Calculated properties

At the DFT-PBE level, a (0 0 1)-oriented orthorhombic Ag₃Sn surface (slab thickness = 15.8 Å) shows a mean nearest-neighbour distance of 2.953 Å, a film thickness measured between the outermost atomic centers of 13.92 Å and a shortest interatomic distance d_min of 2.890 Å.